Calculated properties

crystal & case & theory & remark & initial-state O 1s binding-energy shift (relative to its element's mean in the defect-free film) [eV] \\
\hline
reduced-density amorphous InGaZnO4 (ρ = 5.24 g cm⁻³) & O atom (neighbours Ga at 1.84 Å (which has 4 O), In at 2.08 Å (5 O), In at 2.18 Å (5 O)), non-defective cell, melt-quench realization 6 & DFT-r2SCAN & not checked against measurements; a learned potential made the glass & 0.46 \\